Calculated properties

According to GFN1-xTB (tight binding), Ga5AlP4As2 (P3m1) (+1.6% uniaxial strain along [11-20]) has a total energy per atom referenced to zero strain of 1.147 meV atom⁻¹ and an axial stress under uniaxial loading (tensile positive) of 1.013 GPa. According to PET-OMat-S (machine-learned potential), Rh$_{2}$NiCu (Cm, #8) (+1.5% strain along [100], no Poisson relaxation) has a total energy per atom referenced to zero strain of 2.538 meV atom⁻¹ and an axial stress under uniaxial loading (tensile positive) of 4.131 GPa. According to MEAM (force field), MnFeCo$_{3}$Ni$_{3}$ (R$\bar{3}$m, #166) (+0.75% isotropic strain within the (0001) plane) has a total energy per atom referenced to zero strain of 1.293 meV atom⁻¹ and a mean in-plane normal stress in the tension-positive convention of 2.425 GPa. According to LDA, Mo$_{2}$S$_{2}$SeTe (P3m1, #156) (+1% isotropic strain within the (0001) plane) has a total energy per atom referenced to zero strain of 2.856 meV atom⁻¹ and a mean in-plane normal stress in the tension-positive convention of 2.350 GPa. According to rSCAN, zinc-blende CdTe (F-43m) (+3.6% uniaxial strain along [001], other dimensions held) has a total energy per atom referenced to zero strain of 6.486 meV atom⁻¹ and an axial stress under uniaxial loading (tensile positive) of 1.786 GPa. At the LDA level, Cs2ZnSeSO6 (R-3m) (-0.5% biaxial strain in the (0001) plane) shows a total energy per atom referenced to zero strain of 0.413 meV atom⁻¹ and a mean in-plane normal stress in the tension-positive convention of -0.861 GPa. According to PET-OMAD-S (machine-learned potential), Co$_{3}$NiSi$_{8}$ (R$\bar{3}$m, #166) (uniaxial strain ε = -0.5% along [11$\bar{2}$0]) has a total energy per atom referenced to zero strain of 0.209 meV atom⁻¹ and an axial stress under uniaxial loading (tensile positive) of -1.087 GPa. At the PET-OMat-S (machine-learned potential) level, Ga$_{3}$AlP$_{3}$As (Cm, #8) (+1.5% isotropic strain within the (001) plane) shows a total energy per atom referenced to zero strain of 4.148 meV atom⁻¹ and a mean in-plane normal stress in the tension-positive convention of 2.021 GPa. According to PBEsol, B$_{7}$N$_{6}$P (I$\bar{4}$m2, #119) (+1.5% isotropic strain within the (001) plane) has a total energy per atom referenced to zero strain of 5.041 meV atom⁻¹ and a mean in-plane normal stress in the tension-positive convention of 9.059 GPa. At the PBEsol+D3 level, In4As3Sb (Amm2) (-3% biaxial strain in the (001) plane) shows a total energy per atom referenced to zero strain of 12.17 meV atom⁻¹ and a mean in-plane normal stress in the tension-positive convention of -2.261 GPa. According to CHGNet 0.3.0 (machine-learned potential), KCr$_{3}$O$_{8}$ (C2/m, #12) (uniaxial strain ε = +2% along [001]) has a total energy per atom referenced to zero strain of 0.502 meV atom⁻¹ and an axial stress under uniaxial loading (tensile positive) of 0.520 GPa. At the PET-OMat-S+D3(BJ) (machine-learned potential) level, silver tetrafluoroaurate (I4/mcm, #140) (-2% isotropic strain within the (001) plane) shows a total energy per atom referenced to zero strain of 2.074 meV atom⁻¹ and a mean in-plane normal stress in the tension-positive convention of -1.118 GPa. According to PET-OMat-S (machine-learned potential), Mo$_{3}$Mn$_{3}$IrPt (Pm, #6) (+3% isotropic strain within the (001) plane) has a total energy per atom referenced to zero strain of 21.49 meV atom⁻¹ and a mean in-plane normal stress in the tension-positive convention of 7.097 GPa. According to PBE, elemental silicon (C2/m, #12) (+1.6% isotropic strain within the (001) plane) has a total energy per atom referenced to zero strain of 5.177 meV atom⁻¹ and a mean in-plane normal stress in the tension-positive convention of 2.398 GPa. According to PBEsol, Mo3InTe3 (P63/m) (+1% biaxial strain in the (11-20) plane) has a total energy per atom referenced to zero strain of 1.871 meV atom⁻¹ and a mean in-plane normal stress in the tension-positive convention of 1.279 GPa. According to PET-OMat-S (machine-learned potential), ZrTi7N8 (C2/m) (-0.5% biaxial strain in the (001) plane) has a total energy per atom referenced to zero strain of 0.740 meV atom⁻¹ and a mean in-plane normal stress in the tension-positive convention of -2.364 GPa. At the SevenNet-l3i5 (machine-learned potential) level, tin antimonide (Pmna, #53) ((001) plane strained biaxially by -3%, remaining dimensions unchanged) shows a total energy per atom referenced to zero strain of 17.99 meV atom⁻¹ and a mean in-plane normal stress in the tension-positive convention of -3.682 GPa. At the PBEsol level, B20 iron monosilicide (uniaxial strain ε = +2.4% along [001]) shows a total energy per atom referenced to zero strain of 5.991 meV atom⁻¹ and an axial stress under uniaxial loading (tensile positive) of 7.330 GPa. At the PET-OMat-S (machine-learned potential) level, Fe2Ni (P-3m1) (+1.5% biaxial strain in the (10-10) plane) shows a total energy per atom referenced to zero strain of 4.096 meV atom⁻¹ and a mean in-plane normal stress in the tension-positive convention of 3.739 GPa. According to MACE-MPA-0 (machine-learned potential), Mn2Fe3Pt4Ni3 (Amm2) (-3% uniaxial strain along [001]) has a total energy per atom referenced to zero strain of 10.81 meV atom⁻¹ and an axial stress under uniaxial loading (tensile positive) of -9.220 GPa. At the PET-OMat-S (machine-learned potential) level, Ge3Si2C (P3m1) (-1% biaxial strain in the (11-20) plane) shows a total energy per atom referenced to zero strain of 2.141 meV atom⁻¹ and a mean in-plane normal stress in the tension-positive convention of -1.881 GPa. According to WC, WTiCN (P$\bar{3}$m1, #164) (-1.5% isotropic strain within the (0001) plane) (remark: doubtful: it includes the strain energy of another functional's geometry) has a total energy per atom referenced to zero strain of 11.05 meV atom⁻¹. At the PBE level, MgZnO$_{2}$ (P$\bar{4}$m2, #115) (+1% isotropic strain within the (001) plane) shows a total energy per atom referenced to zero strain of 0.691 meV atom⁻¹ and a mean in-plane normal stress in the tension-positive convention of 0.948 GPa. According to GFN1-xTB (tight binding), InGaP2 (P3m1) (+3% uniaxial strain along [11-20], other dimensions held) has a total energy per atom referenced to zero strain of 7.264 meV atom⁻¹ and an axial stress under uniaxial loading (tensile positive) of 3.153 GPa. At the SevenNet-0 (machine-learned potential) level, LiAu6Cd (P4/mmm) (+1.5% shear strain between [110] and [001]) shows a total energy per atom referenced to zero strain of 0.058 meV atom⁻¹ and a shearing stress (τ) of 0.071 GPa. According to CHGNet 0.3.0 (machine-learned potential), BaCaTi$_{2}$O$_{6}$ (P4/mmm, #123) (uniaxial strain ε = -1.6% along [110]) has a total energy per atom referenced to zero strain of 2.319 meV atom⁻¹ and an axial stress under uniaxial loading (tensile positive) of -3.722 GPa. At the PBEsol level, cadmium metastannate (C2/m, #12) (-1% isotropic strain within the (010) plane) shows a total energy per atom referenced to zero strain of 1.897 meV atom⁻¹ and a mean in-plane normal stress in the tension-positive convention of -1.932 GPa. At the PBE+D3(BJ) level, Ga$_{2}$TeSe (P$\bar{3}$m1, #164) (-2% isotropic strain within the (0001) plane) shows a total energy per atom referenced to zero strain of 7.227 meV atom⁻¹ and a mean in-plane normal stress in the tension-positive convention of -2.095 GPa. At the MACE-MPA-0 (machine-learned potential) level, MgCdZn2O4 (P3m1) (+2.25% biaxial strain in the (0001) plane, other dimensions held) shows a total energy per atom referenced to zero strain of 9.523 meV atom⁻¹ and a mean in-plane normal stress in the tension-positive convention of 4.814 GPa. At the MACE-MPA-0 (machine-learned potential) level, dimolybdenum nitride (R$\bar{3}$m, #166) (uniaxial strain ε = +1.5% along [0001]) shows a total energy per atom referenced to zero strain of 2.178 meV atom⁻¹ and an axial stress under uniaxial loading (tensile positive) of 3.951 GPa. According to SevenNet-0 (machine-learned potential), FeNiSi$_{2}$ (P2$_{1}$, #4) (uniaxial strain ε = +3% along [100]) has a total energy per atom referenced to zero strain of 3.672 meV atom⁻¹ and an axial stress under uniaxial loading (tensile positive) of 3.414 GPa. According to PET-MAD-S 1.6+D3(BJ) (machine-learned potential), a 2D form of In6TeSSe4 (+3.2% uniaxial strain in its plane, at right angles to a shortest lattice vector, other dimensions held) has a total energy per atom referenced to zero strain of 5.762 meV atom⁻¹ and a 2D uniaxial stress σ (positive in tension) of 1.588 N/m.